* LaSc2S4Br (P4/mmm, No. 123), under +4.5% shear between [001] and [100]: r2SCAN m_e* 0.74 mₑ